Q: What does HSE06 on r2SCAN+rVV10 geometries give for the P21/c monoclinic phase of ZrO2 with Gd dopants at 18.8% of cation sites and charge-neutralizing O vacancies at 4.69% of sites (zero external stress, random alloy modelled by one Zr26Gd6O61 SQS) (remark: not checked against measurements; the polar phase is strongly distorted; a more distorted form of the stress-free polar phase is lower)?
A: The energy above the polar orthorhombic phase (Pca2_1) is -33.9 meV per formula unit.

Q: What does PBEsol give for tetragonal (P42/nmc) HfO2 with Y on 12.5% of the cation sites and F on 6.25% of the anion sites (stress-free, one quasi-random Hf28Y4O60F4 cell) (remark: the same calculation in r2SCAN+rVV10 missed its lab check; the tetragonal cell is distorted, and is tetragonal only on average)?
A: The energy above the polar orthorhombic phase (Pca2_1) is 32.1 meV per formula unit.

Task: estimate the r²SCAN result for P42/nmc-phase HfO2 whose cation sites are 6.25% Cd and whose O sites are 3.12% vacant, the vacancies compensating the dopant (zero external stress, random alloy modelled by one Hf30Cd2O62 SQS) (remark: the same calculation in r2SCAN+rVV10 missed its lab check; the tetragonal cell is distorted, and is tetragonal only on average).
Answer: energy above the polar orthorhombic phase (Pca2_1) 7.3 meV per formula unit

Q: What does HSE06 on r2SCAN+rVV10 geometries give for P42/nmc-phase HfO2 whose cation sites are 6.25% Pb and whose O sites are 3.12% vacant, the vacancies compensating the dopant (zero external stress, random alloy modelled by one Hf30Pb2O62 SQS) (remark: the same calculation in r2SCAN+rVV10 missed its lab check; the tetragonal cell is distorted, and is tetragonal only on average)?
A: The energy above the polar orthorhombic phase (Pca2_1) is 12.1 meV per formula unit.

Q: What does PBEsol give for Sn-doped m-ZrO2 (P21/c), 12.5 cat% Sn (zero external stress, random alloy modelled by one Zr28Sn4O64 SQS) (remark: not checked against measurements)?
A: The energy above the polar orthorhombic phase (Pca2_1) is -41.2 meV per formula unit.

Task: estimate the PBEsol result for the P21/c monoclinic phase of ZrO2 with Ba dopants at 6.25% of cation sites and charge-neutralizing O vacancies at 3.12% of sites (zero external stress, random alloy modelled by one Zr30Ba2O62 SQS) (remark: not checked against measurements).
Answer: energy above the polar orthorhombic phase (Pca2_1) -25.5 meV per formula unit

Q: What does r²SCAN give for non-polar orthorhombic (Pbcn) HfO2 with Ti on 3.12% of the cation sites (stress-free, one quasi-random Hf31TiO64 cell) (remark: not checked against measurements)?
A: The energy above the polar orthorhombic phase (Pca2_1) is 10.9 meV per formula unit.

Task: estimate the PBEsol result for Hf0.5Zr0.5O2 in the orthorhombic Pbcn structure with 3.12% Mn on the cation sublattice and 1.56% charge-compensating vacancies on the O sublattice (zero external stress, random alloy modelled by one Zr16Hf15MnO63 SQS) (remark: not checked against measurements).
Answer: energy above the polar orthorhombic phase (Pca2_1) 97.7 meV per formula unit

Q: What does LDA give for ytterbium-doped HfO2, antipolar orthorhombic phase (Pbca), 6.25% of cation sites doped, 1.56% of oxygen sites vacant as compensation (zero external stress, random alloy modelled by one Hf30Yb2O63 SQS) (remark: not checked against measurements)?
A: The energy above the polar orthorhombic phase (Pca2_1) is -14.2 meV per formula unit.

Task: estimate the PBEsol result for monoclinic (P21/c) HfO2 with La on 3.12% and Al on 3.12% of cation sites and compensating vacancies on 1.56% of O sites (zero external stress, random alloy modelled by one Hf30LaAlO63 SQS) (remark: not checked against measurements).
Answer: energy above the polar orthorhombic phase (Pca2_1) -42.3 meV per formula unit

Q: What does HSE06 on r2SCAN+rVV10 geometries give for gadolinium and tantalum co-doped HfO2, monoclinic P21/c polymorph, 3.12% and 3.12% of cation sites respectively (zero external stress, random alloy modelled by one Hf30GdTaO64 SQS) (remark: not checked against measurements)?
A: The energy above the polar orthorhombic phase (Pca2_1) is -63.7 meV per formula unit.

Q: What does LDA give for tetragonal (P42/nmc) ZrO2 with Si on 6.25% of the cation sites and uncompensated vacancies on 3.12% of the O sites (stress-free, one quasi-random Zr30Si2O62 cell) (remark: the same calculation in r2SCAN+rVV10 missed its lab check)?
A: The energy above the polar orthorhombic phase (Pca2_1) is -34.0 meV per formula unit.

Q: What does r2SCAN+rVV10 give for Te-doped m-ZrO2 (P21/c), 3.12 cat% Te (zero external stress, random alloy modelled by one Zr31TeO64 SQS) (remark: not checked against measurements)?
A: The energy above the polar orthorhombic phase (Pca2_1) is -35.0 meV per formula unit.

Q: What does r²SCAN give for vacancy-compensated antipolar Pbca-ZrO2 (3.12 cation% Al, 3.12 cation% Y, 1.56% of O sites vacant) (zero external stress, random alloy modelled by one Zr30AlYO63 SQS) (remark: not checked against measurements)?
A: The energy above the polar orthorhombic phase (Pca2_1) is -6.3 meV per formula unit.

Q: What does r²SCAN give for P42/nmc-phase HfO2 whose cation sites are 3.12% Al and whose anion sites are 1.56% F (zero external stress, random alloy modelled by one Hf31AlO63F SQS) (remark: the same calculation in r2SCAN+rVV10 missed its lab check; the tetragonal cell is distorted, and is tetragonal only on average)?
A: The energy above the polar orthorhombic phase (Pca2_1) is 52.8 meV per formula unit.

Task: estimate the r2SCAN+rVV10 result for antipolar orthorhombic (Pbca) HfO2 with In on 12.5% of the cation sites and Ta on 12.5% of the cation sites (stress-free, one quasi-random Hf24In4Ta4O64 cell) (remark: not checked against measurements).
Answer: energy above the polar orthorhombic phase (Pca2_1) -17.6 meV per formula unit